trigonal PbAs2O6 (space group P-31m) / DFT-r2SCAN / formation enthalpy: -1.39 eV per atom
monoclinic MnNaO2 / r²SCAN+U / formation enthalpy: -2.05 eV per atom
cubic MoCaSr2O6 (space group Fm-3m) / DFT-r2SCAN / formation enthalpy: -2.87 eV per atom
Sr3CaSe4 (space group Cmmm) / r²SCAN+rVV10 / formation enthalpy: -2.36 eV per atom
RbPd2F5 (space group Imma) / DFT-r2SCAN / formation enthalpy: -1.86 eV per atom
HfRuSi (space group P-62m) / DFT-r2SCAN / formation enthalpy: -0.98 eV per atom
orthorhombic NbZrP (space group Pnma) / DFT-r2SCAN / formation enthalpy: -1.20 eV per atom
hexagonal Na3P (space group P63/mmc) / DFT-r2SCAN / formation enthalpy: -0.47 eV per atom; vs measured: formation enthalpy -32 kcal/mol, or -0.347 eV/atom (Na3As type)
La3Ta2N6 (space group I4/mmm) / DFT-r2SCAN / formation enthalpy: -1.64 eV per atom
melilite-type BeCa2Si2O7 / DFT-r2SCAN / formation enthalpy: -3.24 eV per atom
hexagonal LaF3 (space group P6_3/mmc) / DFT-r2SCAN / formation enthalpy: -4.49 eV per atom; vs measured: LaF3 (hexagonal, P-3c1): formation enthalpy -1731.8 kJ/mol, or -4.4872 eV/atom (298 K)
KCu4S3 (space group P4/mmm) / DFT-r2SCAN / formation enthalpy: -0.52 eV per atom
monoclinic ReBa2LiN4 (space group P2_1/m) / DFT-r2SCAN / formation enthalpy: -1.00 eV per atom
LiScPtGe (space group F-43m) / DFT-r2SCAN / formation enthalpy: -0.96 eV per atom
tetragonal NaCsSe (space group P4/nmm) / r²SCAN+rVV10 / formation enthalpy: -1.34 eV per atom
monoclinic MnS2O8 (space group C2/m) / r²SCAN+U+rVV10 / formation enthalpy: -1.43 eV per atom
triclinic Cr2MgF12 (space group P-1) / r²SCAN+U+rVV10 / formation enthalpy: -2.60 eV per atom
brownmillerite AlMnCa2O5 / DFT-r2SCAN / formation enthalpy: -2.98 eV per atom
CrW3S8 (space group P-6m2) / r²SCAN+rVV10 / formation enthalpy: -0.86 eV per atom
hexagonal InSc2 (space group P6_3/mmc) / DFT-r2SCAN / formation enthalpy: -0.48 eV per atom
triclinic W2CuBiO8 (space group P-1) / DFT-r2SCAN / formation enthalpy: -1.89 eV per atom
monoclinic Sc5CCl8 (space group C2/m) / DFT-r2SCAN / formation enthalpy: -2.12 eV per atom
monoclinic NaAlAsO4F (space group C2/c) / DFT-r2SCAN / formation enthalpy: -2.45 eV per atom
monoclinic GaNiZnO4 (space group C2/c) / r²SCAN+U / formation enthalpy: -1.66 eV per atom